- Rh3Sc (I4/mmm, tetragonal): r2SCAN meta-GGA EFG tensor eigenvalue V_zz for Sc 0.05 ×10²¹ V/m², EFG asymmetry (Sc) 0.00, magnitude of the Sc quadrupole coupling constant 0.260 MHz, highest nuclear quadrupole resonance frequency of scandium 0.056 MHz
- CoFeScP2 (I-4m2, tetragonal): r2SCAN meta-GGA EFG tensor eigenvalue V_zz for Co -1.60 ×10²¹ V/m², EFG asymmetry (Co) 0.00, magnitude of the Co quadrupole coupling constant 16.3 MHz, highest nuclear quadrupole resonance frequency of cobalt 3.49 MHz, EFG tensor eigenvalue V_zz for P 4.25 ×10²¹ V/m², EFG asymmetry (P) 0.29
- Sn7Ga2Ba3 (P2/m, monoclinic): r2SCAN meta-GGA EFG tensor eigenvalue V_zz for Ga -0.72 ×10²¹ V/m², EFG asymmetry (Ga) 0.92, magnitude of the Ga quadrupole coupling constant 3.00 MHz, highest nuclear quadrupole resonance frequency of gallium 1.70 MHz
- PaTl2Sb2Se6 (C2/m, monoclinic): r²SCAN+rVV10 EFG tensor eigenvalue V_zz for Tl -6.63 ×10²¹ V/m², EFG asymmetry (Tl) 0.06, EFG tensor eigenvalue V_zz for Sb -2.75 ×10²¹ V/m², EFG asymmetry (Sb) 0.03, magnitude of the Sb quadrupole coupling constant 36.1 MHz, highest nuclear quadrupole resonance frequency of antimony 10.8 MHz
- AlFe4Sc (F-43m, cubic): r2SCAN meta-GGA EFG tensor eigenvalue V_zz for Sc 0.00 ×10²¹ V/m², EFG tensor eigenvalue V_zz for Fe -7.98 ×10²¹ V/m², EFG asymmetry (Fe) 0.00, EFG tensor eigenvalue V_zz for Al 0.00 ×10²¹ V/m²
- CaTe2O5 (P21/c): r2SCAN meta-GGA EFG tensor eigenvalue V_zz for Ca 2.68 ×10²¹ V/m², EFG asymmetry (Ca) 0.64, magnitude of the Ca quadrupole coupling constant 2.64 MHz, highest nuclear quadrupole resonance frequency of calcium 0.542 MHz
- Sb(SeH)Se (Pnma): r²SCAN+rVV10 EFG tensor eigenvalue V_zz for Sb -20.9 ×10²¹ V/m², EFG asymmetry (Sb) 0.05, magnitude of the Sb quadrupole coupling constant 274 MHz, highest nuclear quadrupole resonance frequency of antimony 82.3 MHz, EFG tensor eigenvalue V_zz for H 1.65 ×10²¹ V/m², EFG asymmetry (H) 0.01
- Pd5MgSi (P4/mmm, tetragonal): r2SCAN meta-GGA EFG tensor eigenvalue V_zz for Mg -0.14 ×10²¹ V/m², EFG asymmetry (Mg) 0.00, magnitude of the Mg quadrupole coupling constant 0.679 MHz, highest nuclear quadrupole resonance frequency of magnesium 0.204 MHz, EFG tensor eigenvalue V_zz for Si -0.17 ×10²¹ V/m², EFG asymmetry (Si) 0.00
- LiGaSe2O8 (C2/m, monoclinic): r2SCAN meta-GGA EFG tensor eigenvalue V_zz for Li -0.171 ×10²¹ V/m², EFG asymmetry (Li) 0.07, magnitude of the Li quadrupole coupling constant 0.165 MHz, highest nuclear quadrupole resonance frequency of lithium 0.083 MHz, EFG tensor eigenvalue V_zz for Ga -3.43 ×10²¹ V/m², EFG asymmetry (Ga) 0.35
- K3AlBr6 (Cmc21): r²SCAN+rVV10 EFG tensor eigenvalue V_zz for Al -0.59 ×10²¹ V/m², EFG asymmetry (Al) 0.67, magnitude of the Al quadrupole coupling constant 2.09 MHz, highest nuclear quadrupole resonance frequency of aluminum 0.584 MHz
- RbY2CuTe4 (Cmcm): r²SCAN+rVV10 EFG tensor eigenvalue V_zz for Cu 2.31 ×10²¹ V/m², EFG asymmetry (Cu) 0.94, magnitude of the Cu quadrupole coupling constant 12.3 MHz, highest nuclear quadrupole resonance frequency of copper 7.00 MHz
- ScYGeO5 (C2/c, monoclinic): r2SCAN meta-GGA EFG tensor eigenvalue V_zz for Y 19.1 ×10²¹ V/m², EFG asymmetry (Y) 0.75, EFG tensor eigenvalue V_zz for Sc -7.94 ×10²¹ V/m², EFG asymmetry (Sc) 0.41, magnitude of the Sc quadrupole coupling constant 42.2 MHz, highest nuclear quadrupole resonance frequency of scandium 8.89 MHz